r²SCAN predicts that Ac (actinium) in Fm-3m has a formation energy of 0.0 eV/atom.
DD-r2SCANH predicts that CaSi2B2O8 in Pnma has a DD-r²SCANH E_g(min. direct) − E_g(fundamental) of 0.00 eV.
r²SCAN predicts that Cd4Se3S in P-43m has a volume per atom of 28 A^3/atom.
an optimally tuned hybrid (PBE-based, with a spin-orbit correction) gives CsCu2PaSe4 in C2/m a calculated difference between the minimum direct gap and the fundamental gap with the optimally tuned hybrid functional of 0.34 eV.
r²SCAN predicts that cubic antiperovskite Ca3GeO in Pm-3m has a net magnetic moment μ of 0.0 Bohr magnetons per atom.
r²SCAN predicts that ZrNi3Ga2 in P63/mmc has a crystal density of 8.30 g cm⁻³, a signed distance to the hull of all other phases (positive above) of 1 meV atom⁻¹, an E_coh of 4.76 eV/atom and a density of states at the Fermi level of 0.52 per eV per atom.
r²SCAN gives CsCu4As2 in R-3m a net magnetic moment μ of 0.0 Bohr magnetons per atom.
r²SCAN predicts that Ti2CO in Fd-3m has a bulk modulus B_0 of 241 GPa.